First-principles data

hybrid DFT (HSE06) run on Mo6PtAg (Pm-3) finished: DOS within ~0.2 eV of E_F = 0.519 states/eV per atom
hybrid DFT (HSE06) run on CuRh₂W (I4/mmm, No. 139) finished: DOS within ~0.2 eV of E_F = 0.351 states/eV per atom, mean Fermi speed = 6.977 10⁵ m/s
DFT (PBEsol) run on Ba2TiS2Te2 (I4/mmm), on the lattice of Ba2ZrS2Te2 finished: DOS within ~0.2 eV of E_F = 0.280 states/eV per atom
optB88-vdW run on BC₂Zn₂ (I4/mmm, No. 139) finished: DOS within ~0.2 eV of E_F = 0.147 states/eV per atom
TM run on GaPdRuTi (I4̄m2, No. 119) finished: DOS within ~0.2 eV of E_F = 0.310 states/eV per atom, mean Fermi speed = 5.640 10⁵ m/s
DFT (r2SCAN) run on Pb₅Si₃ (Cm, No. 8) finished: DOS within ~0.2 eV of E_F = 0.147 states/eV per atom
HISS run on CoGeTa (P4/nmm, No. 129), -0.75% uniaxial strain along [001] finished: DOS within ~0.2 eV of E_F = 0.215 states/eV per atom, strain energy E_s = 0.813 meV/atom, uniaxial stress (tension positive) = -2.640 GPa
r²SCAN+D3(BJ)-ATM+SOC run on SbSO (I4/mmm), +1% uniaxial strain along [110] finished: DOS within ~0.2 eV of E_F = 0.072 states/eV per atom, strain energy E_s = 1.065 meV/atom, uniaxial stress (tension positive) = 1.996 GPa
rVV10 run on Al₃GaN₃Sb (P3m1, No. 156) finished: DOS within ~0.2 eV of E_F = 0.150 states/eV per atom, C11 = 226.0 GPa, C12 = 86.68 GPa, C13 = 15.86 GPa, C33 = 70.65 GPa, C44 = -15.18 GPa
rMGGAC run on Co₂SnZn (Fm3̄m, No. 225) (remark: doubtful: the run may have ended in a false, metastable or unconverged electronic or spin state) finished: DOS within ~0.2 eV of E_F = 0.481 states/eV per atom, mean Fermi speed = 5.852 10⁵ m/s, spin polarization ratio near the Fermi energy = 1.98 %, highest spin magnetic moment among all atomic sites = 0.675 μ_B
HSE12+SOC run on GeRu₂SiY (I4mm, No. 107), +3% biaxial strain in the (001) plane, other dimensions held (remark: doubtful: the average over energy may be far from the value at the Fermi level itself, and can even change the other way) finished: DOS within ~0.2 eV of E_F = 0.326 states/eV per atom
DFT (r2SCAN) run on LuO₄Sr (Cm, No. 8) (remark: doubtful: a missing or small moment may come from starting with too little spin, or none) finished: DOS within ~0.2 eV of E_F = 1.113 states/eV per atom
DFT (PBEsol) run on Au₂Si₅Sr₂Zn (Amm2, No. 38), -0.5% uniaxial strain along [100] finished: DOS within ~0.2 eV of E_F = 0.364 states/eV per atom, strain energy E_s = 0.110 meV/atom, uniaxial stress (tension positive) = -0.354 GPa
OFR2 run on TiMo3 (Immm) finished: DOS within ~0.2 eV of E_F = 0.649 states/eV per atom, mean Fermi speed = 5.015 10⁵ m/s
DFT (LDA) run on Ta₂TiW (P4/mmm, No. 123) finished: DOS within ~0.2 eV of E_F = 1.383 states/eV per atom, mean Fermi speed = 4.237 10⁵ m/s
hybrid DFT (HSE06) run on Au₃Cu₅ (Cmmm, No. 65) finished: DOS within ~0.2 eV of E_F = 0.232 states/eV per atom
DFT (r2SCAN) run on AsBi₄Ga₃In₂ (R3m, No. 160), on the lattice of In2Al3AsBi4 finished: DOS within ~0.2 eV of E_F = 0.132 states/eV per atom
optB88-vdW run on BiCuZn (F4̄3m, No. 216), on the lattice of CuSnBi finished: DOS within ~0.2 eV of E_F = 0.464 states/eV per atom, mean Fermi speed = 8.690 10⁵ m/s
OFR2 run on HfMoB2 (Amm2) finished: DOS within ~0.2 eV of E_F = 0.149 states/eV per atom
hybrid DFT (HSE06) run on In3AlAs3N (R3m) finished: DOS within ~0.2 eV of E_F = 0.043 states/eV per atom
hybrid DFT (HSE06) run on AlNi₇ (I4/mmm, No. 139) finished: DOS within ~0.2 eV of E_F = 0.263 states/eV per atom, spin polarization ratio near the Fermi energy = -4.70 %, highest spin magnetic moment among all atomic sites = 1.004 μ_B
PBEsol+SOC run on CN₃Ta₂W₂ (P3m1, No. 156) finished: DOS within ~0.2 eV of E_F = 0.251 states/eV per atom
HISS+SOC run on TiRu2Pt2Al3 (P4mm) finished: DOS within ~0.2 eV of E_F = 0.198 states/eV per atom
LDA (VWN)+SOC run on Ni₃SiZn₂ (R3̄m, No. 166) finished: DOS within ~0.2 eV of E_F = 0.353 states/eV per atom
DFT (r2SCAN) run on Mg2PtAg (Fm-3m) finished: DOS within ~0.2 eV of E_F = 0.301 states/eV per atom, mean Fermi speed = 10.92 10⁵ m/s, polycrystalline shear modulus in the Voigt-Reuss-Hill approximation = 36.62 GPa, E_VRH = 98.01 GPa, C11 = 121.2 GPa, C12 = 90.88 GPa
DFT (r2SCAN) run on AgCuHfIn (F4̄3m, No. 216) finished: DOS within ~0.2 eV of E_F = 0.322 states/eV per atom, mean Fermi speed = 7.552 10⁵ m/s, free-carrier plasma energy averaged over all directions = 5.384 eV, directionally averaged resistivity–mean free path product = 13.31 10⁻¹⁶ Ω m²
HISS run on RuTaW₂ (C2/m, No. 12) finished: DOS within ~0.2 eV of E_F = 0.496 states/eV per atom, mean Fermi speed = 5.949 10⁵ m/s
hybrid DFT (HSE06) run on Au₂CuNiSn₂ (Immm, No. 71), +1.5% uniaxial strain along [001] finished: DOS within ~0.2 eV of E_F = 0.309 states/eV per atom, strain energy E_s = 1.316 meV/atom, uniaxial stress (tension positive) = 1.760 GPa
DFT (PBEsol) run on InMgScZn (Pmmm, No. 47) finished: DOS within ~0.2 eV of E_F = 0.495 states/eV per atom, mean Fermi speed = 6.230 10⁵ m/s, polycrystalline shear modulus in the Voigt-Reuss-Hill approximation = 33.34 GPa, E_VRH = 85.73 GPa, free-carrier plasma energy averaged over all directions = 5.407 eV, directionally averaged resistivity–mean free path product = 11.60 10⁻¹⁶ Ω m²
DFT (r2SCAN) run on BN₃Ti₄ (R3̄m, No. 166) finished: DOS within ~0.2 eV of E_F = 0.316 states/eV per atom
revTPSS run on B₂CoNi (Amm2, No. 38) finished: DOS within ~0.2 eV of E_F = 0.506 states/eV per atom, mean Fermi speed = 3.344 10⁵ m/s
AM05 run on PdTi₂V₃ (R3̄m, No. 166) finished: DOS within ~0.2 eV of E_F = 0.876 states/eV per atom